Within SevenNet-0 (machine-learned potential), cubic In2CdS4 is found to have an enthalpy of formation of -0.6 eV/atom.
Within SCAN, HfZr2PtTe8 in P2/m (remark: doubtful: it includes the strain energy of another functional's geometry) is found to have an enthalpy of formation of -0.8 eV/atom.
Within CHGNet 0.3.0 (machine-learned potential), tetragonal MoZrTi2O8 in P422 is found to have a G_Hill of 39.32 GPa, an E_VRH of 111.8 GPa, an elastic modulus C11 of 309.9 GPa, an elastic modulus C12 of 211.3 GPa, an elastic modulus C13 of 174.3 GPa and an elastic modulus C33 of 393.8 GPa.
Within r²SCAN, Sc2BiSbO6 in R3 is found to have an elastic modulus C33 of 72.80 GPa, an elastic modulus C44 of 29.84 GPa, a ν (Hill average) of 0.144, a longitudinal sound velocity vl (polycrystalline) of 4.012 km s⁻¹, a transverse wave speed cT in a polycrystalline solid of 2.587 km s⁻¹ and a ΘD (elastic) of 346.6 K.